Q: What does r2SCAN + defect scattering theory give for P on Si's site near Si on Ni's site in NiSi2 (Fm-3m) (remark: not checked against measurements; the real crystal may never be dilute in its defects)?
A: The dilute-limit defect resistivity per at.% is 22.0 μΩ cm per at.%.

Q: What does PBEsol + defect scattering theory give for V_Al-O_i in Al8Mo3 (No. 12) (Al vacancy at the 4i site, nearest neighbor Al at 2.68 Å, β = 101°) (remark: not checked against measurements; only the initial slope, as a whole at.% may add far less; may not be converged with the cell's size)?
A: The orientationally averaged specific residual resistivity (dilute limit) is 1840 μΩ cm per at.%.

Task: estimate the RPBE + defect scattering theory result for V_Al-O_i in AuAl (No. 11) (Al vacancy at Wyckoff 2e, nearest Au neighbor at 2.59 Å, β = 92°) (remark: not checked against measurements; only metastable, as the same atoms are lower as a pair).
Answer: orientationally averaged specific residual resistivity (dilute limit) 27.4 μΩ cm per at.%

Q: What does r2SCAN + defect scattering theory give for V_Al-O_i in Al3Zr (No. 221) (remark: not checked against measurements; probably only metastable against splitting into two defects)?
A: The dilute-limit defect resistivity per at.% is 15.2 μΩ cm per at.%.

Task: estimate the PBEsol + defect scattering theory result for V_Cu-H_i in CuAl (No. 12) (Cu vacancy on Wyckoff 4i, NN Al at 2.38 Å, β = 125°) (remark: not checked against measurements).
Answer: orientationally averaged specific residual resistivity (dilute limit) 5.68 μΩ cm per at.%

Task: estimate the PBEsol + defect scattering theory result for V_Rh-C_i in RhSi (No. 198) (in a hole beside the vacant site) (remark: not checked against measurements; only the initial slope, as a whole at.% may add far less).
Answer: dilute-limit defect resistivity per at.% 616 μΩ cm per at.%

Task: estimate the LAK + defect scattering theory result for the C_Al-derived rearranged defect in Al4Ca (No. 139) (relaxed from a start on the 4d Al site) (remark: not checked against measurements; a host atom left its site as it relaxed; may depend on the cell's size).
Answer: orientationally averaged specific residual resistivity (dilute limit) 73.4 μΩ cm per at.%

Task: estimate the PBEsol + defect scattering theory result for V_Ir-N_i in Al3Ir (No. 194) (remark: not checked against measurements; the lattice has imaginary phonons in one or more functionals; a host atom left its site as it relaxed; may depend on the cell's size).
Answer: orientationally averaged specific residual resistivity (dilute limit) 74.7 μΩ cm per at.%

Task: estimate the r2SCAN + defect scattering theory result for N at a vacancy of Ir near Ir on Al's site in IrAl (Pm-3m) (remark: not checked against measurements; spin-orbit coupling would change it).
Answer: dilute-limit defect resistivity per at.% 118 μΩ cm per at.%

Q: What does LAK + defect scattering theory give for V_Al-N_i in Al3Ni (No. 62) (vacancy at the Al 4c Wyckoff position) (remark: not checked against measurements; a host atom left its site as it relaxed)?
A: The orientationally averaged specific residual resistivity (dilute limit) is 48.7 μΩ cm per at.%.

Task: estimate the PBEsol + defect scattering theory result for an additional atom of chlorine in Al3Lu (No. 221) (occupying an Al site after displacing its Al atom) (remark: not checked against measurements; a host atom left its site as it relaxed).
Answer: dilute-limit defect resistivity per at.% 31.2 μΩ cm per at.%

Task: estimate the RPBE + defect scattering theory result for interstitial O next to a vacancy of Al in Al3V (I4/mmm) (vacancy on the 4d Al site, D022 structure) (remark: not checked against measurements; only the initial slope, as a whole at.% may add far less; may not be converged with the cell's size; it's magnetic in only some functionals).
Answer: orientationally averaged specific residual resistivity (dilute limit) 218 μΩ cm per at.%

Q: What does LAK + defect scattering theory give for V_Al-C_i in Al3Ti (No. 139) (D0_22 phase, vacant Al 4d site) (remark: not checked against measurements)?
A: The orientationally averaged specific residual resistivity (dilute limit) is 24.8 μΩ cm per at.%.

Task: estimate the r2SCAN + defect scattering theory result for V_Al-O_i in Al (No. 225).
Answer: dilute-limit defect resistivity per at.% 4.30 μΩ cm per at.%

Task: estimate the RPBE + defect scattering theory result for C at a vacancy of Al near Al on Ru's site in Ru2Al3 (No. 139) (remark: not checked against measurements).
Answer: orientationally averaged specific residual resistivity (dilute limit) 47.7 μΩ cm per at.%

Q: What does RPBE + defect scattering theory give for the N_Al-derived rearranged defect in Al3Li (No. 221) (remark: not checked against measurements; a host atom left its site as it relaxed; another form has nearly the same energy)?
A: The dilute-limit defect resistivity per at.% is 12.0 μΩ cm per at.%.

Task: estimate the LAK + defect scattering theory result for an additional atom of zirconium in Zr3Al (No. 221) (occupying an Al site after displacing its Al atom) (remark: not checked against measurements; a host atom left its site as it relaxed).
Answer: dilute-limit defect resistivity per at.% 67.1 μΩ cm per at.%

Task: estimate the PBEsol + defect scattering theory result for V_Al-C_i in ZrAl (No. 63) (in a hole beside the vacant site) (remark: not checked against measurements).
Answer: orientationally averaged specific residual resistivity (dilute limit) 38.0 μΩ cm per at.%

Task: estimate the LAK + defect scattering theory result for the C_Al-derived rearranged defect in Al2Ti (No. 65) (relaxed from the 2b Al position, with a less than b) (remark: not checked against measurements; a host atom left its site as it relaxed).
Answer: orientationally averaged specific residual resistivity (dilute limit) 66.3 μΩ cm per at.%

Task: estimate the LAK + defect scattering theory result for an additional atom of palladium in CoSi2 (No. 225) (occupying a Co site after displacing its Co atom) (remark: not checked against measurements; less reliable, as a host atom has left its site).
Answer: dilute-limit defect resistivity per at.% 11.8 μΩ cm per at.%

Q: What does LAK + defect scattering theory give for an additional atom of molybdenum in Mo3Si (No. 223) (occupying a Si site after displacing its Si atom) (remark: not checked against measurements; less reliable, as a host atom has left its site)?
A: The dilute-limit defect resistivity per at.% is 48.4 μΩ cm per at.%.

Task: estimate the PBEsol + defect scattering theory result for O at a vacancy of Ni near Ni on Al's site in Ni2Al3 (P-3m1) (replacing one 1a Al atom) (remark: not checked against measurements; it's magnetic in only some functionals).
Answer: orientationally averaged specific residual resistivity (dilute limit) 39.9 μΩ cm per at.%

Q: What does RPBE + defect scattering theory give for the C_Al-derived rearranged defect in Nb3Al (No. 223) (remark: not checked against measurements; the lattice has imaginary phonons in one or more functionals; may not be converged with the cell's size; a host atom left its site as it relaxed; probably only metastable against splitting into two defects)?
A: The dilute-limit defect resistivity per at.% is 53.5 μΩ cm per at.%.

Q: What does RPBE + defect scattering theory give for the rearranged defect that replaces one Al with C in Pd2Al3 (P-3m1) (remark: not checked against measurements; less reliable, as a host atom has left its site)?
A: The orientationally averaged specific residual resistivity (dilute limit) is 38.3 μΩ cm per at.%.